DFT (PBEsol) run on Mo2FeGaN (P4/mmm) finished: energy of formation = -0.3 eV/atom
GW (G0W0 from HSE06) run on CdZrSi2O7 (C2), -4.5% strain along [100], no Poisson relaxation finished: calculated band gap = 6.6 eV
PET-MAD-S 1.6 (machine-learned potential) run on Sr4Ti3O10 (I4/mmm), 12 GPa finished: volume = 12 Å³/atom
PET-OMAD-S (machine-learned potential) run on Sc2InTe (R3m) finished: volume = 24 Å³/atom
DFT-LDA run on ZrPdGe (Pnma) (remark: doubtful: it includes the strain energy of another functional's geometry) finished: energy of formation = -1.0 eV/atom
DFT (PBEsol) run on Ni3Li3Ga2 (Pmmm) finished: density = 5.970 g/cm³, mean distance to the nearest neighbour = 2.441 Å, lattice constant a = 3.704 Å, lattice constant b = 3.895 Å, lattice constant c = 6.484 Å, mean distance from the Li site to its 12 nearest neighbours = 2.570 Å
rVV10 run on C16H4Cl4As4 (P-1), 1.5 GPa (remark: doubtful: the k-mesh, or the interpolation on it, may be too coarse) finished: lattice constant a = 5.498 Å, lattice constant b = 7.539 Å, lattice constant c = 9.503 Å, mean distance to the nearest neighbour = 1.428 Å, mean distance from the As site to its 2 nearest neighbours = 1.921 Å
DFT (r2SCAN) run on WNi5PtCu5 (Cm), 10 GPa finished: density of states within about 0.4 eV of the Fermi level = 0.551 states/eV per atom
SevenNet-l3i5 (machine-learned potential) run on ZnInGaO4 (Imma) finished: volume = 12 Å³/atom
DFT-LDA run on LiLuNiSi (F-43m) finished: calculated smallest direct gap = 1.127 eV
TASK run on Sr2PtAuGa12 (I4/mmm), +3% biaxial strain in the (100) plane, other dimensions held finished: density of states within about 0.4 eV of the Fermi level = 0.263 states/eV per atom
PBE0 run on InAl3As3P (Amm2), strained +3% in shear between [100] and [001] finished: calculated smallest direct gap = 2.497 eV, median energy of the optical transitions = 5.793 eV